{"formula": "O_i near the SiO2/Si0.5Ge0.5(001) interface, Si0.5Ge0.5 strained to Si", "case": "in a-SiO2, 3.7 Å from interface 2, nearest neighbours 1 O + 1 Si (q = 0) and 2 Si (q = -2)", "xc": "HISS", "remark": "one site in one model; one charge is only metastable; its depth differs with its charge; the same calculation in HSE06 missed its lab check", "transition level above valence band of Si0.5Ge0.5 (0/-1) [eV]": -0.24}
{"formula": "Si vacancy with added H near the interface of pseudomorphic Si0.5Ge0.5 on Si(001)", "case": "3.4 Å deep in Si, measured from interface 1", "xc": "HISS", "remark": "one site in one model; one charge is only metastable; the same calculation in HSE06 missed its lab check", "transition level above valence band of Si0.5Ge0.5 (+1/0) [eV]": -0.21, "transition level above valence band of Si0.5Ge0.5 (-1/-2) [eV]": 0.89}